{"compound": "Fe₂Ni₃Pd₃", "space_group": "No. 6", "system": "ε_biax = +1.5% in the (001) plane", "method": "AM05", "density of states within about 0.2 eV of the Fermi level [states/eV per atom]": 1.085, "spin polarisation near the Fermi level [%]": -66.79, "largest spin moment on one atom [μB]": 2.830}